| Formula | Space group | Method | Cell volume per atom [Å³/atom] |
|---|---|---|---|
| Cu2PtSe4 | Imma, orthorhombic | DFT-r2SCAN | 19.9 |
| Sc3ZnAl2 | P4/mmm, tetragonal | DFT-r2SCAN | 19.0 |
| Na2UPuTe4 | P2/m, monoclinic | r²SCAN+rVV10 | 32.5 |
| MgZr6Al | P4/mmm, tetragonal | DFT-r2SCAN | 21.7 |
| Ag3ZnAl4 | Immm, orthorhombic | DFT-r2SCAN | 17.1 |
| Cs2PbPdCl6 | Fm-3m, cubic | r²SCAN+rVV10 | 29.6 |
| Sr2TiGeO6 | Fm-3m, cubic | DFT-r2SCAN | 11.4 |
| BaCu2BSe4 | I-42m, tetragonal | DFT-r2SCAN | 21.6 |
| K3Cd2SbO6 | C2/m | DFT-r2SCAN | 14.7 |
| Mo3Zn2N | P4_132, cubic | DFT-r2SCAN | 12.9 |
| C13H15BrNO5Re | P-1, triclinic | r²SCAN+rVV10 | 10.5 |
| Ca2HfSnO6 | P21/c | DFT-r2SCAN | 12.5 |